Simulation summary

CaY2HfP4 in P2/m, Nb_Hf, substitution level 1/4 by PET-OMAD-S (machine-learned potential) => substitution energy 1.58 eV
Hf2Ta2WC5 in R-3m, vanadium on the W site, substitution level 1/4 by DFT (r2SCAN) => unit-cell edge length a 3.190 Å, c-axis lattice parameter 38.79 Å, average distance from the impurity site to the 6 nearest atoms 2.186 Å, relative change in mean atomic volume -0.484 %